compound  space group  functional  result
Mg2CrRh5B2 (magnesium chromium rhodium boride)  P4/mbm  DFT (r2SCAN)  states at the Fermi level per eV per atom of its element (Cr 3d) 0.52; states at the Fermi level per eV per atom of its element (Rh 4d) 0.29; states at the Fermi level per eV per atom of its element (B 2p) 0.11
Cr2Pt8P (chromium platinum phosphide)  P4/mmm  DFT (r2SCAN)  reflectance (450 nm) 64 %; reflectance (550 nm) 60 %; reflectance (633 nm) 63 %; reflectance (650 nm) 63 %